Computed values

r²SCAN gives C interstitial at the coincidence-site interface between Si-terminated CoSi$_{2}$(111) and Ta-terminated WC-type TaN(0001) (most stable site, one solute atom per 0.86 nm², matched at 7:12 surface cells, rotated by 10.9°, TaN strained by -2.2% and -2.2%) (remark: an idealized interface, with no sites tried inside the TaN) a shortest C-Co distance from the solute of 1.84 Å, a shortest C-Si distance from the solute of 1.84 Å, a shortest C-Ta distance from the solute of 2.00 Å, a Bader charge of the carbon solute of -1.98 e and a Voronoi polyhedral volume of the C solute atom of 10.5 Å³.
r²SCAN gives C substituting for Si at the Σ9 (221)[1-10] symmetric tilt grain boundary in fluorite CoSi2 (most stable site, one solute atom per 1.27 nm²) a shortest C-Co distance from the solute of 1.85 Å, a shortest C-Si distance from the solute of 2.05 Å, a Bader charge of the carbon solute of -1.33 e and a Voronoi polyhedral volume of the C solute atom of 10.2 Å³.